Calculated properties

hybrid DFT (HSE06) predicts that Nb replacing Al in alpha-Al2O3 in R-3c, #167 (charge 0, spin 1, about C3 symmetry, nucleus: Al with 6 O at 1.82 to 1.99 Å, 3.24 Å from the atom with the most spin, mean of 3 alike) has an aluminum-27 nuclear quadrupole coupling eQV_zz/h of -3.52 MHz, a nuclear quadrupole coupling asymmetry η of 0.87, a spin-up minus spin-down electron count in the atom's Voronoi cell of 0.005 electrons, an integrated s spin density inside the atomic PAW sphere of 0.002 electrons, an atomic p spin population ρ_p (PAW sphere) of 0.001 electrons and a d-projected spin magnetization within the atom's PAW sphere of 0.001 electrons.

DD-PBE0 on HSE06 geometries predicts that a pair made of Zn replacing Al and a N-site vacancy in wurtzite AlN in P63mc, #186 (charge +1, spin 1/2, about Cs symmetry, nucleus: Al with 4 N at 1.88 to 1.91 Å, 2.99 Å from the atom with the most spin, mean of 2 alike) has an aluminum-27 nuclear quadrupole coupling eQV_zz/h of -2.87 MHz and a spin-up minus spin-down electron count in the atom's Voronoi cell of 0.003 electrons.